We ran DFT (r2SCAN) on HgBeS2 (Pna21) and found that its EFG Vzz (Be) is 0.051 ×10²¹ V/m², its electric field gradient asymmetry η at the beryllium nucleus is 0.21, its magnitude of the Be quadrupole coupling constant is 0.065 MHz and its highest ν_NQR(Be) is 0.033 MHz. We ran r²SCAN+rVV10 on C10H10Br2Cl6N2Sn (P21/c) and found that its 5p-projected electron count per Sn site in the occupied bands is 1.1, its centroid of the occupied Sn 5p PDOS (E_VBM = 0) is -2.94 eV, its 2p-projected electron count per C site in the occupied bands is 2.8, its centroid of the occupied C 2p PDOS (E_VBM = 0) is -4.68 eV, its 4p-projected electron count per Br site in the occupied bands is 4.9 and its centroid of the occupied Br 4p PDOS (E_VBM = 0) is -1.99 eV. We ran DFT (r2SCAN) on Zr2TiPd3 (Imma) and found that its calculated Eg is 0.00 eV. We ran DFT (r2SCAN) on Y4Ag3 (I4/mmm) and found that its free-carrier plasma energy without interband screening is 3.21 eV, its lowest principal unscreened plasma frequency is 2.18 eV, its lowest volume plasmon energy Ep is 11.42 eV, its solar absorptance of an opaque sample is 47 %, its luminous transmittance T_lum for a 10 nm thin film is 31 % and its hyperbolic window width is 0.00 eV.